Simulation summary

Crystal  System  Theory  ¹⁴N isotropic hyperfine coupling constant [MHz]  ¹⁴N dipolar HFCC A_dip (A∥ = A_iso + 2A_dip) [MHz]  CQ(¹⁴N) [MHz]  Spin density integrated over the atom's Voronoi cell [electrons]
wurtzite AlN  Ni_Al, charge 0, spin 3/2, about C3v symmetry, nucleus: N with 3 Al at 1.88 Å and 1 Ni at 1.95 Å, 1.95 Å from the atom with the most spin, mean of 4 alike  DD-PBE0 on HSE06 geometries  8.14  2.59  1.20  0.214